layered hexagonal GaN doped with 4.17 cat% B, held flat, εxx = εyy = +2% referred to the wurtzite phase's (0001) plane, one SQS realization, Ga46B2N48 by LDA (remark: not checked against measurements) -> energy relative to the wurtzite film 460.7 meV per formula unit